Simulation summary

r2SCAN+rVV10 predicts that MnTiS4 (space group P2/m) has an energy above the convex hull of 32 meV per atom, an E_coh of 4.57 eV/atom and a mass per unit volume of 3.33 g/cm3.
r2SCAN predicts that SrCa2Ag9 (space group R-3m) has an unscreened plasma energy of the conduction electrons of 4.52 eV, a smallest principal Drude plasma energy ħω_p of 4.37 eV, a lowest plasmon energy of 8.39 eV, a quasi-static Q_LSPR (−ε_1/ε_2) at 633 nm of 2.8, an absorptance averaged over the solar spectrum in the opaque limit of 18 % and a luminous transmittance of a 10 nm thick film of 53 %.
r2SCAN gives SrAl3Ge (space group I4mm) an occupation n_3p per Al atom of 2.2, a centroid of the occupied Al 3p PDOS (E_F = 0) of -3.73 eV, an occupation n_4s per Ge atom of 1.4, a centroid of the occupied Ge 4s PDOS (E_F = 0) of -9.08 eV, an occupation n_4p per Ge atom of 3.2 and a centroid of the occupied Ge 4p PDOS (E_F = 0) of -3.57 eV.
r2SCAN predicts that CaCo₂Zn (space group No. 160) has a zz component of the Ca electric-field-gradient tensor in its principal axis system of -3.40 ×10²¹ V/m², an EFG asymmetry parameter η at the Ca site of 0.00, an absolute value of the nuclear quadrupole coupling constant of calcium of 3.35 MHz, a highest Ca NQR frequency of 0.719 MHz, a zz component of the Zn electric-field-gradient tensor in its principal axis system of 7.26 ×10²¹ V/m² and an EFG asymmetry parameter η at the Zn site of 0.00.